DFT results

crystal, symmetry, system, functional, remark, result, experiment
barium strontium rhodium germanide BaSrRhGe, R3m, -3% biaxial strain parallel to (0001), optB88-vdW, doubtful, avg. Fermi velocity v_F 2.572 10⁵ m/s, -
ordered Ti0.75Hf0.25C, Cmmm, -, GFN1-xTB (tight binding), -, G_H 133.4 GPa; Young's modulus (Voigt–Reuss–Hill average) 336.2 GPa; Hill-averaged Poisson ratio 0.260; isotropic aggregate V_P 7.438 km/s; isotropic aggregate V_S 4.237 km/s; Debye temperature derived from elastic moduli 643.7 K, -
cobalt platinum ruthenium silicide Co2Pt5Ru3Si5, R3m, -, r²SCAN, -, mass density 11.07 g/cm³; average nearest-neighbour interatomic distance 2.398 Å; unit-cell parameter a 3.868 Å; cell length c 53.36 Å; avg. NN distance at the Ru site (8 neighbors) 2.544 Å, -
titanium oxide TiO2, P6_3/mmc, at 2 GPa, PBEsol, -, calculated energy band gap 3.4 eV, TiO2 (phase not stated) at ambient pressure: band gap 3.0 eV (bulk)
Ni2GeS4, Fd-3m, +1.5% biaxial strain parallel to (001), vdW-DF3-opt1, -, density of states N(E) averaged over approximately E_F ± 0.4 eV 0.671 states/eV per atom; E(ε) − E(0) 1.379 meV atom⁻¹; average of the two in-plane principal stresses (tension taken as positive) 0.849 GPa, -
CoRhAl intermetallic, F-43m, -, r²SCAN, -, density of states N(E) averaged over approximately E_F ± 0.2 eV 0.635 states/eV per atom; avg. Fermi velocity v_F 3.589 10⁵ m/s; spin polarisation near the Fermi level -43.16 %; maximum atom-resolved spin moment 2.113 μ_B, -
Ga6As3P2Sb, Cm, uniaxially strained by +3% along [001], HSE06, -, calculated minimum direct band gap 0.849 eV; median photon energy of the optical transitions 3.827 eV, -
Sr2RuFeO6, C2/m, -0.5% uniaxial strain along [100], PBEsol, doubtful, V/N 11 Å³ per atom, -
Np2Rh2In intermetallic, P4/mbm, -, PBEsol, -, heat of formation -0.1 eV per atom, -
V3Hf4Ga intermetallic, Pmmm, -, MACE-MPA-0 (machine-learned potential), -, bulk modulus B_0 104 GPa, -
YCrRh6 intermetallic, P4/mmm, constrained to the YCrPt6 lattice, r²SCAN, -, magnetic moment 0.2 μB per atom, -
rubidium lead telluride Rb2Pb3Te5, C2/m, -, r²SCAN, -, G_H 8.06 GPa; Young's modulus (Voigt–Reuss–Hill average) 20.79 GPa; Hill-averaged Poisson ratio 0.290; isotropic aggregate V_P 2.176 km/s; isotropic aggregate V_S 1.183 km/s; Debye temperature derived from elastic moduli 113.7 K, -
zirconium vanadium iodide ZrVI6, P-31m, -, mTASK, -, maximum atom-resolved spin moment 2.722 μ_B, -
D019 Co3Mo, -, +1% biaxial strain parallel to (0001), PBEsol, -, unit-cell parameter a 5.090 Å; cell length c 4.005 Å; mass density 10.08 g/cm³; average nearest-neighbour interatomic distance 2.471 Å; minimum first-shell distance around Mo 2.510 Å; largest Mo–ligand distance in the first coordination shell 2.545 Å, "unstrained Co3Mo (Ni3Sn type, P63/mmc): a = 5.13 Å"
Cd2LaRh intermetallic, Cmcm, -, optB86b-vdW, doubtful: it includes the strain energy of another functional's geometry, heat of formation -0.5 eV per atom, -
Y3IrAl3SnGe, P-6, +0.75% uniaxial strain along [11-20], MACE-MPA-0 (machine-learned potential), -, E(ε) − E(0) 0.326 meV atom⁻¹; axial stress under uniaxial loading (tensile positive) 0.666 GPa, -